First-principles data

HSE06 ΔSCF on r²SCAN geometries gives a hydroxyl's O at interstitial H (charge -1; with two electrons trapped on metals) in amorphous InGaZnO4 quenched at 3 K/ps (remark: a learned potential made the glass; without the cell's charged background, about 0.2 eV higher per unit of positive charge; some sites may ionize in a larger cell; some sites aren't minima in HSE06; most sites include a lasting rearrangement of the glass; most sites are probably less stable than at charge +1) a site-averaged oxygen 1s core-electron binding energy shift (ΔCEBE) for the 4 sites bonded to 1 indium and 1 zinc atoms, relative to the oxygen mean in the defect-free film of 0.26 eV.
RPBE on rescaled rev-vdW-DF2 geometries gives inward diffusion of F at the Al-terminated NiAl(100) surface (1.5 F atoms/nm², from its most stable site on the surface to that up to 2.15 Å deep) (remark: not checked against measurements) an overall energy barrier without zero-point correction of 4.70 eV.